Calculated properties

MnPt₃Sb₈ (R-3, No. 148) by r2SCAN meta-GGA (remark: not the ground state) → net spin moment 0.25 μ_B/atom
NaInGe (F-43m, No. 216), neutral Geᵢ defect, relative to the pure elements, supercell of 24 atoms by DFT (PBEsol) → E_f 1.54 eV
SrRhGa6 (P4/mmm), neutral Ga vacancy (5-fold site), 32-atom cell by DFT (PBEsol) → electronic DOS in a window of about ±0.4 eV centered on the Fermi energy 0.393 states/eV per atom
SrNi₂In₂, (001)-oriented slab, ≈10-Å-thick layer with the outermost In substituted by Al, indices in the ordered crystal's lattice basis by HISS+SOC → computed band gap Eg 0.00 eV
Pd₂Si (P31m, No. 157), Au(Pd) defect (4-fold site), 1 in every 18 substituted by r2SCAN meta-GGA → a-axis lattice constant 6.507 angstrom, cell parameter along the c axis 3.496 angstrom, average bond length at the dopant site (4 nearest neighbors) 2.517 angstrom, per-atom volume change ΔV/V0 0.778 %
Nb₂Pt₂Ag₅Pd₃ (Cm, No. 8) by HSEsol → volume per atom 15.7 Å3/atom
Ag4Ge2S4TeSe (Cm) by DFT (PBEsol) → volume per atom 23.5 Å3/atom
Rb4CuSi2O7 (P-1), neutral Rb vacancy (11-fold site), 28-atom cell by r2SCAN meta-GGA (remark: doubtful) → computed largest energy gap near the Fermi level 1.853 eV
HfPd₃Te₇Se (P3m1, No. 156), Pt(Pd) defect (site 3 of 3), 1 in every 9 substituted by BEEF-vdW → electronic DOS in a window of about ±0.4 eV centered on the Fermi energy 0.447 states/eV per atom
SrGa₅(11-20) surface (P6/mmm, No. 191), thickness t = 4.6 Å by HSE06 hybrid DFT → work function φ 3.78 eV
Ti₃TaW₄(010) surface (Cmm2, No. 35), thickness t = 9.0 Å by EAM (force field) → surface energy per unit area 1.99 J/m²
Ta2N (P-31m), B substituting for N (site 2 of 2), 1 in 9 by r2SCAN meta-GGA → a-axis lattice constant 5.316 angstrom, cell parameter along the c axis 4.930 angstrom, average bond length at the dopant site (6 nearest neighbors) 2.199 angstrom, per-atom volume change ΔV/V0 0.930 %